First-principles data

Crystal; Symmetry; System; Functional; Remark; Result
atomic N adsorbed on TiN(111), with a full layer of O in the places of the next N, and H on one O in three; -; coverage 1.08 per nm²; rev-vdW-DF2; "an idealized termination; a bond of the surface opens"; shortest N-Ti bond length between adsorbate and surface 1.85 Å
clean amorphous InGaZnO4; -; "C atom (bonded to 3 H and Si; C-Si 1.86 Å; one of 5 alike) of intact adsorbed SiMe3(NHSiMe3), coverage 0.86 per nm²"; HSE06 ΔSCF on r2SCAN+rVV10 geometries; "not checked against measurements; one small patch, and a learned potential made the glass; a bond of the surface opens"; core-level C 1s binding-energy shift (relative to C bonded to 3 H and Si in gaseous SiMe3(NHSiMe3)) 0.35 eV
corundum (alumina); -; oxygen-site selenium (SeO), net spin 0 μB at charge +2 and 1 μB at charge +1; HISS; "one charge is never the lowest (negative U); this method missed its lab check"; "transition level ε(+/2+) measured from the VBM 2.99 eV; transition level ε(+/2+) measured down from the CBM 6.45 eV"
methylated amorphous SiO2 with 2.8 Si-CH3/nm² and 1.4 OH/nm² (model of SiOCH); -; (dimethylamino)trimethylsilane adsorbed, 1.45 nm² cell, gas at 10 Pa; transition-state theory on r2SCAN+rVV10; "not checked against measurements; one patch of a glass that a learned potential made; the slab may have a lower form"; log10 θ_eq of the intact molecule at 250 °C, neglecting reactions -6.7
(2×1)-reconstructed Si(100) surface with each dimer atom capped by one H; -; "C atom (in C6H18N3Ti; bonded to 3 H and N; one of 6 alike) of the adsorbed product of the step Si-H* + Ti(NMe2)4 → Si-Ti(NMe2)3* + HNMe2, coverage 0.85 per nm²"; r2SCAN+rVV10; the product may have lower forms; "length of the shortest carbon–hydrogen bond 1.09 Å; length of the longest carbon–hydrogen bond 1.10 Å; bond distance R(C–N) 1.44 Å; Δz above the uppermost heavy atom of the adsorbate-free surface 4.7 Å"
freestanding (111)-oriented HfO2 thin film 2 cation layers thick, cut from the ferroelectric orthorhombic Pca2_1 phase; -; polar axis c, 1×2 cell, with 1 × (O²⁻ added on the positive face and O²⁻ taken off on the negative face) per 90 Å² cell, faces named by its polarization as cut; HSE06 on r2SCAN+rVV10 geometries; not checked against measurements; parent-crystal ΔE vs. bulk monoclinic (P21/c) 72.4 meV per cation
dititanium nitride (Ti2N); P42/mnm; vacancy-mediated tin diffusion, on Ti's site, paired with a vacancy of Ti, rich limits set by the pure elements or spontaneous vacancies, ignoring other compounds; RPBE on r2SCAN geometries; "the same calculation in r2SCAN missed its lab check; diffusion in real samples may be far faster"; "Q with thermal equilibrium vacancies (Ti-rich limit) 4.38 eV; Q with thermal equilibrium vacancies (N-rich limit) 2.60 eV"
dissociation of Ru(TMM)(CO)* into Ru(CO)* and TMM* on Ru(0001); -; tmm: trimethylenemethane; r2SCAN+rVV10//rev-vdW-DF2; "the same calculation in rev-vdW-DF2 missed its lab check; close to its periodic image, so may depend on the cell's size"; barrier height from the adsorbed reactant to the transition state 0.81 eV
the aqueous reaction H2O + H16Si10 (SMILES [SiH2]1[SiH]2[SiH2][SiH]3[SiH2][SiH]1[SiH2][SiH]([SiH2]2)[SiH2]3) → H16OSi10 (SMILES O[Si]12[SiH2][SiH]3[SiH2][SiH]([SiH2][SiH]([SiH2]3)[SiH2]1)[SiH2]2) + H2; -; undissociated molecules at 1 mol/L in pure water, no explicit solvent; r2SCAN-D4/SMD//B3LYP-D4; checked against only a few measurements; Gibbs free energy of reaction at 25 °C -42.5 kJ/mol
4H-silicon carbide; -; silicon-site copper (CuSi), 4H polytype, hexagonal (h) Si site, neutral, 3 unpaired electrons, 1e20 defects/cm³; r2SCAN + T-matrix and Boltzmann transport; "this method missed its lab check; leaves out scattering by the defect's spin or reorientation"; "mean phonon-defect scattering rate τ⁻¹ at a frequency of 2 THz 0.29 ns⁻¹; mean phonon-defect scattering rate τ⁻¹ at a frequency of 3 THz 2.2 ns⁻¹; mean phonon-defect scattering rate τ⁻¹ at a frequency of 4 THz 19 ns⁻¹; mean phonon-defect scattering rate τ⁻¹ at a frequency of 6 THz 190 ns⁻¹; mean phonon-defect scattering rate τ⁻¹ at a frequency of 8 THz 70 ns⁻¹; mean phonon-defect scattering rate τ⁻¹ at a frequency of 12 THz 100 ns⁻¹"
amorphous In-Ga-Zn oxide (In:Ga:Zn = 1:2:1); -; "O atom (bonded to 2 Ga and 1 Zn; 3.23 Å from the defect) at interstitial H (charge +1; as a hydroxyl; nearest metals In at 2.7 Å, Ga at 2.9 Å, In at 2.9 Å, Ga at 3.2 Å and Ga at 3.3 Å)"; HSE06 on r2SCAN geometries; "such values missed their lab check; a learned potential made the glass; includes a lasting rearrangement of the glass"; ¹⁷O quadrupolar coupling constant C_Q 5.93 MHz
interstitial C near the interface of SiO2 with the ±c faces of 4H-SiC; -; 6.8 Å into the 4H-SiC from interface 1, the Si face, (0001), of 4H-SiC against SiO2, bonded to 1 C + 2 Si at charge +2, bonded to 1 C + 3 Si at charge -2; HISS; "one site in one model; a lower state of another sort isn't counted; the same calculation in HSE06 missed its lab check"; E_t − E_v (+2/+1), 4H-SiC 1.12 eV